Simulation summary

| Formula | Symmetry | Case | Method | Result |
|---|---|---|---|---|
| WReS4 | P-6m2 | - | rev-vdW-DF2 | magnetic moment 0.06 μB per atom |
| BiGaO3 | Imma | - | HSE06@PBE | theoretical smallest direct gap 2.928 eV |
| Pb2HgH6 | I4/mmm | - | PBE | density of states at the Fermi level 0.173 states/eV per atom |
| Sc3V3N8 | No. 174 | - | PBE | hole mass (harmonic mean over directions) 1.270 m_e |
| La2NiTiO6 | No. 123 | at a pressure of 6 GPa | PBEsol | volume 11.2 Å³ per atom |
| Nb2Ti2CN3 | No. 65 | -1.5% strain applied along the [001] axis | PBE | density of states within about 0.2 eV of the Fermi level 0.400 states/eV per atom; energy relative to the unstrained cell 2.939 meV/atom; uniaxial stress, positive in tension -5.889 GPa |
| In8GeSiO16 | P-1 | at 2 GPa | HSE06@PBE | theoretical smallest direct gap 2.817 eV |
| LiCaP | No. 189 | - | r2SCAN+rVV10 | electron effective mass 0.39 electron masses |